According to r2SCAN, Lu3PtAl3Si2 (P-62m, hexagonal) has a formation energy of -0.93 eV per atom. At the r2SCAN+rVV10 level, Mg5SnBr12 (C2/m, monoclinic) shows a formation energy of -1.54 eV per atom. At the r2SCAN+rVV10 level, Pt3Bi4 (C2/m, monoclinic) shows a formation energy of -0.25 eV per atom. At the r2SCAN level, Cs2Ga2As2O7 (Imm2, orthorhombic) shows a formation energy of -1.84 eV per atom. According to r2SCAN+rVV10, W3MoSe4S4 (P-6m2, hexagonal) has a formation energy of -0.77 eV per atom. According to r2SCAN+rVV10, CsRb2TaPo4 (I-42m, tetragonal) has a formation energy of -0.70 eV per atom. At the r2SCAN+U level, Li2CdMoF8 (C2/m) shows a formation energy of -2.80 eV per atom. According to r2SCAN, Mn5NiRh4 (P4/mmm, tetragonal) has a formation energy of -0.40 eV per atom. According to r2SCAN, Ta6VW5 (Immm) has a formation energy of -0.09 eV per atom. According to r2SCAN+U, AgFe(SeO3)2 (Pna2_1, orthorhombic) has a formation energy of -1.04 eV per atom. According to r2SCAN, TiWAl6 (P4/mmm, tetragonal) has a formation energy of -0.32 eV per atom. According to r2SCAN, FeNiP (P4/nmm, tetragonal) has a formation energy of -0.34 eV per atom. At the r2SCAN level, HfTiMn4 (R3m) shows a formation energy of -0.13 eV per atom. According to r2SCAN+rVV10, C10H5ClO3 (P-1, triclinic) has a formation energy of -0.23 eV per atom. At the r2SCAN level, Zr2Ag (C2/m, monoclinic) shows a formation energy of -0.02 eV per atom. According to r2SCAN, YCo2B2 (C2/c) has a formation energy of -0.45 eV per atom. At the r2SCAN level, CaCu4Si2 (Cmmm, orthorhombic) shows a formation energy of -0.28 eV per atom. At the r2SCAN+rVV10 level, C14H14B2N2O12Pt (P-1, triclinic) shows a formation energy of -0.68 eV per atom. At the r2SCAN level, Ca2Rh2In3 (C2/m, monoclinic) shows a formation energy of -0.62 eV per atom. At the r2SCAN level, CaRuCuGe2 (I-4m2, tetragonal) shows a formation energy of -0.42 eV per atom. According to r2SCAN, Ti5RuZn4 (P4/mmm, tetragonal) has a formation energy of -0.34 eV per atom. According to r2SCAN+rVV10, TlPbYCl6 (P-31c, trigonal) has a formation energy of -1.93 eV per atom. According to r2SCAN, ScCu5 (P6/mmm, hexagonal) has a formation energy of -0.13 eV per atom. According to r2SCAN, Y2PdGa10 (I4/mmm, tetragonal) has a formation energy of -0.45 eV per atom.